Ge3Si (space group #156), -2.25% biaxial strain in the (0001) plane, other dimensions held | DFT (PBEsol) (remark: doubtful: the gap is so narrow that the bands may be crossed or inverted) | calculated smallest direct gap: 0.293 eV
SnSi2O6 (space group C2) | AM05 | calculated band gap: 3.52 eV
InAl2Bi3 (space group P3m1) | DFT (PBEsol) | bulk modulus: 40 GPa
Hf2GeO6 (space group #164) | DFT (PBE) | electron effective mass: 0.82 electron masses